Crystal	Space group	Method	Bulk elastic modulus [GPa]
natisite-type Li2TiGeO5	-	r2SCAN+rVV10	107
LiGaS2	I-42d	r2SCAN+rVV10	50
ScSbSe3	C2/c	r2SCAN+rVV10	28
Hf9N8Te8	R-3m	r2SCAN meta-GGA	93
Y4Si9	P-6	r2SCAN+rVV10	86
Mg4W3Mo2N10H2	Cmcm	r2SCAN+rVV10	244
Ti4GaC3 MAX phase	-	r2SCAN meta-GGA	187
RuSi2O6	P42/mnm	r2SCAN meta-GGA	296
BaP2N4	P6_322	r2SCAN+rVV10	161
ScIn(BO3)2	R-3	r2SCAN meta-GGA	175
Li3CuO2	Ibam	r2SCAN meta-GGA	89
Ga2SiTe	I-42d	r2SCAN+rVV10	59
Na2Fe3O6	C2/m	r2SCAN+U+rVV10	99
Sc2AlSi2	P4/mbm	r2SCAN meta-GGA	108
Cs2RbCuF6	Fm-3m	r2SCAN+U	39
Ru4AlGe3	Pmmm	r2SCAN meta-GGA	234